DFT results

With HSE, we obtain for a Si dangling bond (backed by one Ge, one O and one Si) near the interface of HfO2/SiO2 on Si0.5Ge0.5(001) strained to Si (0.6 Å into the Si0.5Ge0.5 from interface 1, the upper (001) face of Si0.5Ge0.5 against SiO2) (remark: one site in one model; this method missed its lab check) an isotropic Si-29 hyperfine coupling of the atom with the most spin (charge state 0) of -494.7 MHz.
With HSE, we obtain for a Ge vacancy near the interface of SiO2 on relaxed Si0.75Ge0.25(001) (7.9 Å into the Si0.75Ge0.25 from interface 1, at a site bonded to 1 Ge + 3 Si) (remark: one site in one model; this method missed its lab check) an isotropic Si-29 hyperfine coupling of the atom with the most spin (charge state -1) of -268.6 MHz.
With HSE, we obtain for interstitial H near the Si(001)/Si4O5N2 interface (0.5 Å into the amorphous Si4O5N2 from interface 1, bonded to 1 Si at charge +1, bonded to 1 Si at charge -1) (remark: one site in one model; the H stays a proton, with its electrons on the stack's own atoms; this method missed its lab check) an isotropic Si-29 hyperfine coupling of the atom with the most spin (charge state 0) of -640.7 MHz.
With HSE, we obtain for a Si dangling bond (backed by three Si, a centre of the Pb family) near the interface of Si(111)/SiO2 interface (0.8 Å into the Si from interface 2) (remark: one site in one model; this method missed its lab check) an isotropic Si-29 hyperfine coupling of the atom with the most spin (charge state 0) of -276.4 MHz.
With HSE, we obtain for an O vacancy near the interface of SiO2 on polar GaN surfaces (2.5 Å into the amorphous SiO2 from interface 1, the Ga face, (0001), of GaN against SiO2, at a site bonded to 2 Si) (remark: one site in one model; this method missed its lab check) an isotropic Si-29 hyperfine coupling of the atom with the most spin (charge state +1) of -293.4 MHz.
With HSE, we obtain for an N vacancy near the interface of Si2N2O on Si(001) (0.4 Å into the Si from interface 2, at a site bonded to 3 Si) (remark: one site in one model; the carrier is trapped on other atoms nearby; this method missed its lab check) an isotropic Si-29 hyperfine coupling of the atom with the most spin (charge state +2) of -897.5 MHz.
With HSE, we obtain for V_O near the HfSiO4/Si(001) interface (0.4 Å into the amorphous HfSiO4 from interface 1, the upper (001) face of Si against HfSiO4, at a site bonded to 1 Hf + 1 Si) (remark: one site in one model; this method missed its lab check) an isotropic Si-29 hyperfine coupling of the atom with the most spin (charge state +1) of -42.8 MHz.
With HSE, we obtain for V_N near the Si3N4/Si(001) interface (1.6 Å into the amorphous Si3N4 from interface 2, at a site bonded to 3 Si) (remark: one site in one model; this method missed its lab check) an isotropic Si-29 hyperfine coupling of the atom with the most spin (charge state 0) of -1143.0 MHz.
With HSE, we obtain for substitutional Si at the C site near the interface between SiO2 and the polar faces of 4H-SiC (0.4 Å into the 4H-SiC from interface 2, the C face, (000-1), of 4H-SiC against SiO2, at a site bonded to 4 Si) (remark: one site in one model; this method missed its lab check) an isotropic Si-29 hyperfine coupling of the atom with the most spin (charge state -1) of -1078.0 MHz.
With HSE, we obtain for V_N near the SiO2/Si3N4 interface (1.1 Å into the amorphous SiO2 from interface 1, at a site bonded to 3 Si) (remark: one site in one model; this method missed its lab check) an isotropic Si-29 hyperfine coupling of the atom with the most spin (charge state 0) of -961.7 MHz.
Calculations on interstitial H near the Si(001)/HfO2 interface (0.9 Å into the Si from interface 1, the upper (001) face of Si against HfO2, bonded to 1 O at charge +1, bonded to 1 Si at charge -1) with HSE (remark: one site in one model; this method missed its lab check) yield an isotropic Si-29 hyperfine coupling of the atom with the most spin (charge state 0) of -89.4 MHz.
With HSE, we obtain for a near-interface Si vacancy in a pseudomorphic Si0.5Ge0.5/Si(001) heterostructure (3.5 Å into the Si0.5Ge0.5 from interface 1, at a site bonded to 2 Ge + 2 Si) (remark: one site in one model; this method missed its lab check) an isotropic Si-29 hyperfine coupling of the atom with the most spin (charge state -1) of -443.9 MHz.
With HSE, we obtain for a near-interface Si vacancy in a pseudomorphic Si0.75Ge0.25/Si(001) heterostructure (4.8 Å into the Si0.75Ge0.25 from interface 1, at a site bonded to 4 Si) (remark: one site in one model; the defect moves or rebonds away from this site; this method missed its lab check) an isotropic Si-29 hyperfine coupling of the atom with the most spin (charge state +1) of -256.8 MHz.
With HSE, we obtain for an N vacancy near the interface of Si3N4 on polar GaN surfaces (5.5 Å into the amorphous Si3N4 from interface 1, the Ga face, (0001), of GaN against Si3N4, at a site bonded to 3 Si) (remark: one site in one model; the defect moves or rebonds away from this site; this method missed its lab check) an isotropic Si-29 hyperfine coupling of the atom with the most spin (charge state 0) of -369.7 MHz.
Calculations on a Ga dangling bond (backed by three N) with Si in place of the Ga near the interface of SiO2 on the polar faces of Al0.25Ga0.75N (0.6 Å into the Al0.25Ga0.75N from interface 1, the metal face, (0001), of Al0.25Ga0.75N against SiO2) with HSE (remark: one site in one model; the defect moves or rebonds away from this site; this method missed its lab check) yield an isotropic Si-29 hyperfine coupling of the atom with the most spin (charge state -1) of -853.4 MHz.
With HSE, we obtain for substitutional C on the O site plus added H near the a-SiO2/a-InGaZnO4 heterointerface (interface model 2) (1.7 Å into the amorphous SiO2 from interface 1) (remark: one site in one model; the passivant doesn't stay bonded at the defect; this method missed its lab check) an isotropic Si-29 hyperfine coupling of the atom with the most spin (charge state +4) of -662.7 MHz.